{"compound": "Co2Sn13", "space_group": "P-1, triclinic", "method": "r2SCAN", "states at Fermi level with spin-orbit coupling [per eV per atom]": 0.36}
{"compound": "Ba2TmCu3O6", "space_group": "P4/mmm, tetragonal", "method": "r2SCAN", "Neel temperature without 4f moments [K]": 224, "mean field temperature without 4f moments [K]": 382, "Curie Weiss temperature without 4f moments [K]": -332, "magnon bandwidth [meV]": 459, "fastest magnon speed [km/s]": 140, "slowest magnon speed [km/s]": 6.9}
{"compound": "rock-salt CdTe", "space_group": "Fm-3m", "method": "r2SCAN+rVV10", "absorption of a small sphere in water (400 to 700 nm) [μm²/μm³]": 4.6, "absorption of a small sphere in water (700 to 1350 nm) [μm²/μm³]": 1.1}
{"compound": "Sc4Rh2CuAg", "space_group": "R-3m, rhombohedral", "method": "r2SCAN", "field gradient Vzz (Ag) [×10²¹ V/m²]": -1.16, "field gradient's asymmetry (Ag)": 0.00}